Calculated properties

formula & space group & theory & result \\
\hline
Bi3Ca6P & No. 12 & r2SCAN shifted to the HSE06 gap + SOC & calculated absorption onset relative to the band gap 0.16 eV; optical absorption edge at 10 μm⁻¹ (direct transitions only) 1.62 eV; 589 nm absorption coefficient due to k-conserving transitions 28 per μm; ideal PCE at 0.5 μm absorber thickness (direct transitions only) 25.6 % \\
ordered Cu2In0.5Ga0.5 & No. 12 & DFT (r2SCAN) & abs(C_Q) for Ga 42.5 MHz; Ga NQR frequency ν_NQR (highest line) 23.7 MHz \\
Cr2O5 & No. 59 & r2SCAN+U+rVV10 & energy above the convex hull 111 meV per atom; D_calc 3.46 g cm⁻³ \\
Zn2K3F9 & No. 164 & DFT (r2SCAN) & ε_2 at 0.5 eV excluding the intraband (Drude) term 22; ε_2 at 0.75 eV excluding the intraband (Drude) term 3.1; ε_2 at 1 eV excluding the intraband (Drude) term 1.7; ε_2 at 1.25 eV excluding the intraband (Drude) term 1.8; ε_2 at 1.5 eV excluding the intraband (Drude) term 1.8; ε_2 at 2 eV excluding the intraband (Drude) term 0.69 \\
Ni2Y5Si & No. 140 & DFT (r2SCAN) & absorption cross section per particle volume (C_abs/V) for a small sphere immersed in water, 400 to 700 nm 19 μm²/μm³; absorption cross section per particle volume (C_abs/V) for a small sphere immersed in water, 700 to 1350 nm 5.7 μm²/μm³ \\
TaWB2 & Pmc21 & DFT (r2SCAN) & stiffness matrix element C11 585 GPa; stiffness matrix element C12 192 GPa; stiffness matrix element C13 220 GPa; stiffness matrix element C22 572 GPa; stiffness matrix element C23 215 GPa; stiffness matrix element C33 552 GPa \\
Tc2CuTlO8 & No. 12 & r2SCAN + SOC & magnitude of the valence-band spin splitting 0.00 meV; VB spin-splitting coefficient α 0.00 eV Å; conduction band spin-splitting energy 0.00 meV; k-linear conduction-band spin-splitting coefficient 0.00 eV Å \\
Zr6O & Pnma & DFT (r2SCAN) & ρλ product along the least favorable axis 29.5 ×10⁻¹⁶ Ω m² \\
Ag5LiBr8 & No. 82 & r2SCAN+rVV10 & width of the energy range where the principal components of Re ε differ in sign 0.00 eV; interband ε_2 averaged over 800–2500 nm 4.8 \\
Bi2AsS & No. 166 & r2SCAN+rVV10 & DOS-weighted average of E − E_F over occupied As 4p states -3.32 eV; number of electrons in occupied 3p states per S atom 4.6; DOS-weighted average of E − E_F over occupied S 3p states -3.89 eV \\
Sn6Pd5Mg4 & No. 160 & DFT (r2SCAN) & unscreened free-carrier plasma energy ħω_p 6.06 eV; minimum unscreened plasma energy over polarizations 5.38 eV; lowest plasmon energy 14.16 eV; plasmonic quality factor −ε_1/ε_2 at 633 nm 1.2; fraction of incident sunlight absorbed by an opaque specimen 27 %; VLT (10 nm film) 44 % \\
InZnNaF4 & No. 11 & hybrid DFT (HSE06) & calculated band gap E_g 4.38 eV \\
PtMgY2O6 & No. 14 & DFT (r2SCAN) & atomisation energy per atom including spin-orbit effects 5.99 eV per atom \\
Sr8AsP3Cl4 & R-3m & r2SCAN+rVV10 shifted to the HSE06 gap & refractive index in the long-wavelength limit 2.26; electronic dielectric constant 5.12; index of refraction at 589 nm 2.58; birefringence in the long-wavelength limit 0.019; Δn(589 nm) 0.150; optical absorption edge at 1 μm⁻¹ (direct transitions only) 2.26 eV \\
MnCu3Se2S2 & No. 35 & DFT (r2SCAN) & first-neighbor distance r(Mn–S) 2.19 Å; first-neighbor distance r(Cu–S) 2.27 Å; first-neighbor distance r(Mn–Se) 2.33 Å \\
ZrMgP & No. 129 & DFT (r2SCAN) & ε_2 at 0.5 eV excluding the intraband (Drude) term 1.7; ε_2 at 0.75 eV excluding the intraband (Drude) term 1.9; ε_2 at 1 eV excluding the intraband (Drude) term 2.7; ε_2 at 1.25 eV excluding the intraband (Drude) term 3.4; ε_2 at 1.5 eV excluding the intraband (Drude) term 6.6; ε_2 at 2 eV excluding the intraband (Drude) term 7.6 \\